Crystal & Space group & System & Functional & Remark & Result \\
\hline
zirconium tin oxide (ZrSnO$_{4}$) & C2/c & (001) face, 5.7 Å thick layer & SevenNet-0 (machine-learned potential) & - & surface formation energy 1.3 J/m2 \\
WFe$_{5}$Al$_{4}$ intermetallic & P4/mmm & (110) face, 8.1 Å thick layer & PBEsol & - & vacuum work function 4.8 eV \\
HfZr5O6 & P-62m & - & SCAN+rVV10 & - & calculated band gap E$_{g}$ 0.0 eV \\
Ti2VC2 & C2/m & - & HSE06 & doubtful: it includes the strain energy of another functional's geometry & formation enthalpy -0.8 eV/atom \\
lead cadmium zinc selenide (PbCd$_{2}$ZnSe$_{4}$) & Cm & (010) face, 8.5 Å thick layer & r2SCAN & - & electron affinity χ 3.7 eV \\
As2 Bi1 La4 Te1 & P2/m & neutral V$_{As}$ center (site 1 of 2), 32-atom simulation cell & HSE06 & - & DOS near E$_{F}$ (about ±0.4 eV) 0.323 states/eV per atom \\
Cd9Al2Zn13O24 & P3 & far pair & PBEsol+U & doubtful & total spin moment m$_{s}$ of the cell 0.004 μ_B \\
strontium magnesium zinc fluoride (SrMgZn$_{2}$F$_{8}$) & Cmmm & (010) face, 10.6 Å thick layer & WC & - & E$_{vac}$ − E$_{VBM}$ 7.5 eV \\
Mn2Co5Ni & Cmmm & - & PBEsol & - & unit cell dimension a 6.854 Å; length of lattice vector b 6.919 Å; unit-cell edge length c 3.453 Å \\
VFe4AlSi2 & R-3m & (11-20) surface, 7.8 Å film & r2SCAN & doubtful & surface formation energy 2.9 J/m2 \\
magnesium beryllium zinc oxide (MgBeZn$_{2}$O$_{4}$) & I$\bar{4}$2m & - & HSE06 & - & calculated minimum vertical band gap 3.958 eV \\
O3 Si1 Sr1 & Pna2$_{1}$ & Sb$_{Si}$ center, 1 of 8 replaced & HSE06 & - & calculated maximum gap around the Fermi energy 2.156 eV; calculated highest occupied to lowest unoccupied eigenvalue gap 2.063 eV; total spin moment m$_{s}$ of the cell 1 μ_B; largest local magnetic moment (spin contribution) 0.274 μ_B \\
Hg1 Se1 Te2 Zn2 & P1 & neutral V$_{Se}$ center (site 1 of 2), pure-element reservoirs, 24-atom supercell & r2SCAN+D3(BJ)-ATM & - & E$_{form}$ 2.1 eV \\
manganese germanide (Mn$_{2}$Ge) & - & (10-10) film, approximately 14 Å thick, with Fe on the outermost Mn sites & BEEF-vdW & - & vacuum work function 4.9 eV \\
Hf2Zr5C7 & R-3m & neutral C vacancy (site 2 of 4), 42-atom cell, from the pure elements & PBEsol & - & E$_{form}$ 0.9 eV \\
SrScSb & P4/nmm & neutral Sc-on-Sb antisite, 24-atom cell, from the pure elements & SevenNet-l3i5 (machine-learned potential) & - & E$_{form}$ 3.7 eV \\